[LAK on r2SCAN geometries] non-crystalline In–Ga–Zn oxide with [In]:[Ga]:[Zn] = 2:1:2, In atom (bonded to 6 O; to 5 O without the defect; 3.87 Å from the defect) at interstitial H (charge -1; as H on metal; nearest metals Zn at 1.6 Å, In at 2.1 Å, Zn at 2.5 Å, Ga at 2.5 Å and Zn at 3.2 Å) (remark: such values missed their lab check, which had only other elements; a learned potential made the glass; usually not the lowest form at this charge; includes a lasting rearrangement of the glass): C_Q (e²qQ/h) of ¹¹⁵In = 163 MHz